Calculated properties

1. Ti2GaAl4Ge (Cmmm), (001) facet: PBEsol work function Φ 4.1 eV
2. Pb6Sc7Hf8N12 (P-31m), (0001) surface: r2SCAN work function Φ 4.5 eV